Q: What does rev-vdW-DF2//r2SCAN+rVV10 give for the reaction F* + MoCl5 → Cl* + MoFCl4 on a-Al2O3 with 7.2 F/nm² (1.11 nm² periodic slab model) (remark: r2SCAN+rVV10 missed its lab check on barriers; includes a rearrangement of the surface; one patch of a glass that a learned potential made; other bonds change too; the adsorbed molecule has a nearly broken bond; the slab has a lower form)?
A: The activation barrier (from the adsorbed state) is 0.35 eV.

Task: estimate the transition-state theory on optB88-vdW//r2SCAN+rVV10 result for (cyclopentadienyl)tris(dimethylamido)hafnium adsorbed on a full inhibitor layer of 1-octanethiol (bound by OctSH + OH* → C8H17S* + H2O; 4.2 per nm²) on amorphous HfO2 with 6.7×10¹⁴ OH/cm² (1.19 nm² supercell, gas pressure 10 Pa) (remark: not checked against measurements; one patch of a glass that a learned potential made; with estimated vibrations).
Answer: log10 of the equilibrium fractional coverage by the intact molecule, ignoring reactions (250 °C) -6.7

Task: estimate the optB88-vdW//r2SCAN+rVV10 result for the reaction Si-H* + Hf(MeCp)2Me(OMe) → Si-Hf(MeCp)2(OMe)* + CH4 (Hf(MeCp)2Me(OMe) = methoxo(methyl)bis(methylcyclopentadienyl)hafnium) on (110) face of silicon in which every outermost atom carries one hydrogen atom (1.25 nm² periodic slab model) (remark: not checked against measurements).
Answer: reaction energy (from the separated reactants to the adsorbed products) -0.85 eV, reaction energy (from the separated reactants to the separated products) -0.61 eV, reaction energy (from the separated reactants to the separated products, with the surface annealed) -0.82 eV and desorption energy of the gaseous product 0.24 eV

Task: estimate the transition-state theory on rev-vdW-DF2//r2SCAN+rVV10 result for bis(cyclopentadienyl)nickel adsorbed on SiOCH, modeled as methylated amorphous SiO2 with 2.8 Si-CH3 and 1.4 OH per nm² (1.45 nm² periodic slab model) (remark: not checked against measurements; one patch of a glass that a learned potential made; the slab may have a lower form).
Answer: Arrhenius activation energy of molecular desorption (250 °C) 0.43 eV, log10 of the rate constant of molecular desorption in s⁻¹ (150 °C) 11.3, log10 of the rate constant of molecular desorption in s⁻¹ (250 °C) 12.3 and log10 of the rate constant of molecular desorption in s⁻¹ (350 °C) 12.9

Task: estimate the r2SCAN+rVV10 result for the reaction MoF5* + H2 → MoHF4* + HF on disordered RuO2 layer on Ru(0001), with 3.8 OH per nm² (a model of ruthenium's native oxide), carrying the product of O-H* + MoF6 → O-MoF5* + HF (1.57 nm² periodic slab model) (remark: not checked against measurements; one patch of a glass that a learned potential made; the precursor's own reaction is doubtful).
Answer: activation barrier (from the adsorbed state) 1.46 eV and transition-state energy (relative to the separated reactants) 1.30 eV

Task: estimate the r2SCAN+rVV10 result for the reaction HfCpCl3 → Hf(C5H5)Cl2* + Cl* (HfCpCl3 = trichloro(cyclopentadienyl)hafnium) at a full inhibitor layer of aniline (bound by aniline → C6H6N* + ½ H2; 2.7 per nm²) on clean tungsten (110) surface (1.48 nm² periodic slab model) (remark: not checked against measurements; the top may be a constrained point on the way into the layer).
Answer: transition-state energy (relative to the separated reactants) -0.64 eV

Q: What does r2SCAN+rVV10 give for the reaction O-H* + Ru(tmm)(CO)3 → O-Ru(CO)3(tmm·H)* (Ru(tmm)(CO)3 = tricarbonyl(trimethylenemethane)ruthenium) at a full inhibitor layer of butanethiol (bound by BuSH + OH* → C4H9S* + H2O; 4.1 per nm²), less one molecule per cell, on model native oxide of Mo: a-MoO3, 4.1 OH nm⁻² (1.46 nm² periodic slab model) (remark: not checked against measurements; one patch of a glass that a learned potential made)?
A: The reaction energy (from the separated reactants to the adsorbed products) is -0.57 eV.

Task: estimate the r2SCAN+rVV10 result for the reaction Ru(acac)(CO)2* + H2 → RuH(CO)2* + Hacac on amorphous Ta2O5 with 4.7 OH per nm², carrying the product of O-H* + Ru(acac)2(CO)2 → O-Ru(acac)(CO)2* + Hacac (1.27 nm² periodic slab model) (remark: not checked against measurements; a lower path may exist; one patch of a glass that a learned potential made; the precursor's own reaction is doubtful; the reference surface relaxed to a lower form; the slab has a lower form).
Answer: activation barrier (from the adsorbed state) 1.70 eV and transition-state energy (relative to the separated reactants) 1.61 eV

Task: estimate the transition-state theory on optB88-vdW//r2SCAN+rVV10 result for the reaction Ru(EtCp)* + H2 → RuH(EtCp)* + H* (with that H on an atom that held the fragment) on hydroxylated monoclinic ZrO2(-111), with 4.5 bridging OH per nm², carrying the product of O-H* + Ru(EtCp)(dmpd) → O-Ru(EtCp)* + Hdmpd (1.33 nm² supercell, gas pressure 10 Pa) (remark: not checked against measurements; a barrierless path may exist; includes a rearrangement of the surface; the adsorbed and transition states count from slightly different forms of the surface; the product can fall back, so it assumes a further step that takes 1 s; the reference surface relaxed to a lower form; the surface rearranged as it relaxed; with estimated vibrations).
Answer: log10 of the net rate per site in s⁻¹, ignoring competing reactions (150 °C) -5.1, log10 of the net rate per site in s⁻¹, ignoring competing reactions (250 °C) -6.1, log10 of the net rate per site in s⁻¹, ignoring competing reactions (350 °C) -6.8 and log10 of the net rate per site in s⁻¹, ignoring competing reactions (450 °C) -7.3

Q: What does transition-state theory on rev-vdW-DF2//r2SCAN+rVV10 give for the reaction HfCl4 → HfCl3* + Cl* at a full inhibitor layer of acetic acid (bound by AcOH → C2H3O2* + ½ H2; 6.7 per nm²) on bare Cu(111) (1.48 nm² cell, gas at 10 Pa) (remark: not checked against measurements; from a constrained structure, not a true saddle; the inhibitors move aside, over an unknown barrier; the top may be a constrained point on the way into the layer; with estimated vibrations)?
A: The log10 of the reverse rate constant in s⁻¹ (250 °C) is 0.5.

Task: estimate the optB88-vdW//r2SCAN+rVV10 result for the reaction [C2H5S]* + Ru(tmm)(CO)3 → [C2H5S]Ru(tmm)(CO)2* + CO (Ru(tmm)(CO)3 = tricarbonyl(trimethylenemethane)ruthenium) at a full inhibitor layer of diethyl sulfide (bound by Et2S → C2H5S* + C2H5*; 2.2 per nm²), less one molecule per cell, on bare TiN(100) (1.78 nm² cell) (remark: not checked against measurements; a spectator ligand has slipped on or left its metal; an unconfirmed saddle; the top may be a constrained point on the way into the layer).
Answer: transition-state energy (relative to the separated reactants) 0.39 eV and activation barrier (from the adsorbed state) 1.55 eV

Q: What does transition-state theory on rev-vdW-DF2//r2SCAN+rVV10 give for the reaction Ru(C5H5)(CO)2* + H2 → RuH(C5H5)(CO)2* + H* (with that H on an atom that held the fragment, and then RuC7H6O2 leaves to the gas) on amorphous WO3 with 4.1 OH per nm² (a model of tungsten's native oxide), carrying the product of O-H* + RuCpEt(CO)2 → O-Ru(C5H5)(CO)2* + C2H6 (1.46 nm² cell, gas at 10 Pa) (remark: not checked against measurements; one patch of a glass that a learned potential made; the precursor's own reaction is doubtful)?
A: The Arrhenius activation energy of the reaction from the adsorbed state (250 °C) is 1.15 eV, the log10 of the rate constant of the reaction from the adsorbed state in s⁻¹ (250 °C) is 1.3, the log10 of the reverse rate constant in s⁻¹ (250 °C) is 3.0, the Arrhenius activation energy of desorption of the gaseous product (250 °C) is 0.66 eV, the log10 of the rate constant of desorption of the gaseous product in s⁻¹ (250 °C) is 11.6 and the log10 of the reaction probability per collision (250 °C) is -12.1.

Task: estimate the optB88-vdW//r2SCAN+rVV10 result for the reaction [C6H6N]* + CCTBA → [C6H6N]Co2(CO)5(C6H10)* + CO (CCTBA = dicobalt hexacarbonyl tert-butylacetylene) at a full inhibitor layer of aniline (bound by aniline → C6H6N* + ½ H2; 1.9 per nm²) on clean ruthenium (0001) surface (1.57 nm² periodic slab model) (remark: not checked against measurements; a spectator ligand has slipped on or left its metal).
Answer: reaction energy (from the separated reactants to the adsorbed products) -1.25 eV and reaction energy (from the separated reactants to the separated products) 0.62 eV

Q: What does rev-vdW-DF2//r2SCAN+rVV10 give for the reaction N-H* + Ru(tmm)(CO)3 → N-Ru(CO)3(tmm·H)* (Ru(tmm)(CO)3 = tricarbonyl(trimethylenemethane)ruthenium) at a full inhibitor layer of 1,2-ethanedithiol (bound by ethanedithiol + NH2* → C2H5S2* + NH3; 3.4 per nm²), less one molecule per cell, on amorphous Si3N4 with 4.3×10¹⁴ cm⁻² NH2 and 4.3×10¹⁴ cm⁻² NH (1.16 nm² periodic slab model) (remark: not checked against measurements; its edge-sharing tetrahedra may be unusually reactive; one patch of a glass that a learned potential made; the reference layer relaxed to a lower form; the slab has a lower form)?
A: The reaction energy (from the separated reactants to the adsorbed products) is 0.44 eV.

Q: What does transition-state theory on optB88-vdW//r2SCAN+rVV10 give for the reaction [C4H9S]* + Ru(EtCp)2 → EtCp* + [C4H9S]Ru(EtCp) (Ru(EtCp)2 = bis(ethylcyclopentadienyl)ruthenium) at a full inhibitor layer of butanethiol (bound by BuSH + OH* → C4H9S* + H2O; 5.8 per nm²) on hydroxylated hexagonal La2O3(0001), with 10.0 OH per nm² (1.20 nm² cell, gas at 10 Pa) (remark: not checked against measurements; from a constrained structure, not a true saddle; the slab has a lower form; the surface has many forms, and lower ones may exist; with estimated vibrations)?
A: The log10 of the reaction probability per collision (250 °C) is -101.8.

Task: estimate the transition-state theory on optB88-vdW//r2SCAN+rVV10 result for bis(cyclopentadienyl)ruthenium adsorbed on clean TiC (100) facet (1.21 nm² supercell, gas pressure 10 Pa) (remark: not checked against measurements).
Answer: log10 of the equilibrium fractional coverage by the intact molecule, ignoring reactions (250 °C) -6.1

Task: estimate the optB88-vdW//r2SCAN+rVV10 result for the reaction O-[C6H11]* + Hf(NMe2)4 → O-Hf(NMe2)3* + [C6H11]NMe2* (Hf(NMe2)4 = tetrakis(dimethylamido)hafnium) at a full inhibitor layer of 3-hexyne (bound by hexyne + H* → C6H11*; 2.8 per nm²) on Co native oxide surface model: wurtzite CoO(0001), 5.7 OH/nm², all bridging (1.40 nm² periodic slab model) (remark: not checked against measurements; from a constrained structure, not a true saddle; other bonds change too; this method nearly closes the oxide's gap).
Answer: transition-state energy (relative to the separated reactants) 3.02 eV and activation barrier (from the adsorbed state) 3.82 eV

Q: What does r2SCAN+rVV10 give for B2H6 adsorbed on H-terminated Ge(100)-(2×1), one H per surface dimer atom (1.28 nm² periodic slab model) (remark: not checked against measurements)?
A: The molecular adsorption energy (negative if bound) is -0.20 eV.

Q: What does transition-state theory on r2SCAN+rVV10 give for the reaction Mo(CO)6 → Mo(CO)5* + CO* at a full inhibitor layer of pyridine (bound by pyridine → C5H4N* + ½ H2; 4.6 per nm²), less one molecule per cell, on clean molybdenum (110) surface (1.54 nm² supercell, gas pressure 10 Pa) (remark: not checked against measurements; from a constrained structure, not a true saddle; the rate leaves out the wait in a deeper state, so may be far too fast; the top may be a constrained point on the way into the layer; with estimated vibrations)?
A: The log10 of the prefactor of the reaction from the adsorbed state in s⁻¹ (250 °C) is 9.4, the log10 of the rate constant of the reaction from the adsorbed state in s⁻¹ (250 °C) is 11.3, the log10 of the reverse rate constant in s⁻¹ (250 °C) is -5.3 and the log10 of the reaction probability per collision (250 °C) is -1.3.

Q: What does transition-state theory on optB88-vdW//r2SCAN+rVV10 give for the reaction O-H* + MoO2Cl2 → O-MoO2Cl* + HCl at a full inhibitor layer of (dimethylamino)trimethylsilane (bound by SiMe3(NMe2) + H* → SiC3H9* + C2H7N; 3.3 per nm²), less one molecule per cell, on Si0.5Ge0.5(100) terminated with OH on the Si atom and H on the Ge atom of every dimer, on alternate sides of the row (1.22 nm² supercell, gas pressure 10 Pa) (remark: not checked against measurements; one random arrangement of the alloy; with estimated vibrations)?
A: The log10 of the net rate per site in s⁻¹, ignoring competing reactions (250 °C) is 1.6, the log10 of the net rate per site in s⁻¹, ignoring competing reactions (400 °C) is 1.0 and the log10 of the net rate per site in s⁻¹, ignoring competing reactions (550 °C) is 0.7.

Q: What does transition-state theory on rev-vdW-DF2//r2SCAN+rVV10 give for the reaction MoO2Cl2 → MoO2Cl* + Cl* at a full inhibitor layer of bis(dimethylamino)dimethylsilane (bound by SiMe2(NMe2)2 → SiC4H12N* + C2H6N*; 1.3 per nm²) on bare TaN(100), cubic phase, distorted (1.54 nm² supercell, gas pressure 10 Pa) (remark: not checked against measurements; from a constrained structure, not a true saddle; its electronic state is in doubt; the ideal slab's distortion is peculiar to this cell; with estimated vibrations)?
A: The log10 of the net rate per site in s⁻¹, ignoring competing reactions (250 °C) is 4.2, the log10 of the net rate per site in s⁻¹, ignoring competing reactions (400 °C) is 4.2 and the log10 of the net rate per site in s⁻¹, ignoring competing reactions (550 °C) is 4.1.

Task: estimate the transition-state theory on r2SCAN+rVV10 result for the reaction Hf(NMe2)4 → C8H23HfN4* + H* (by C-H scission; Hf(NMe2)4 = tetrakis(dimethylamido)hafnium) at a full inhibitor layer of acetic acid (bound by AcOH → C2H3O2* + ½ H2; 7.2 per nm²) on clean platinum (111) surface (1.67 nm² supercell, gas pressure 10 Pa) (remark: not checked against measurements; a product has no bond to the surface, and might desorb; an inhibitor lifts off the surface, over an unknown barrier; an unconfirmed saddle; includes a rearrangement of the surface; the inhibitors move aside, over an unknown barrier; with estimated vibrations).
Answer: log10 of the reverse rate constant in s⁻¹ (250 °C) 0.2

Q: What does transition-state theory on optB88-vdW//r2SCAN+rVV10 give for the reaction O-[C3H9Si]* + Hf(NMe2)4 → O-Hf(NMe2)3* + [C3H9Si]NMe2 (Hf(NMe2)4 = tetrakis(dimethylamido)hafnium) at a full inhibitor layer of (dimethylamino)trimethylsilane (bound by SiMe3(NMe2) + H* → SiC3H9* + C2H7N; 2.3 per nm²), less one molecule per cell, on hydroxylated rutile SnO2(110), with 4.7 terminal OH and 4.7 bridging OH per nm² (1.29 nm² cell, gas at 10 Pa) (remark: not checked against measurements; from a constrained structure, not a true saddle; other bonds change too; sensitive to the slab's thickness; with estimated vibrations)?
A: The log10 of the net rate per site in s⁻¹, ignoring competing reactions (150 °C) is -26.5, the log10 of the net rate per site in s⁻¹, ignoring competing reactions (250 °C) is -21.8 and the log10 of the net rate per site in s⁻¹, ignoring competing reactions (350 °C) is -19.2.

Q: What does transition-state theory on optB88-vdW//r2SCAN+rVV10 give for the reaction RuCpEt(CO)2 → Ru(C5H5)(CO)2* + Et* (RuCpEt(CO)2 = dicarbonyl(cyclopentadienyl)(ethyl)ruthenium) on clean cobalt (0001) surface (0.84 nm² supercell, gas pressure 10 Pa) (remark: r2SCAN+rVV10 missed its lab check on sticking probabilities; a lower path may exist; a structure isn't fully relaxed; with estimated vibrations)?
A: The log10 of the rate constant of the reaction from the adsorbed state in s⁻¹ (250 °C) is 8.0.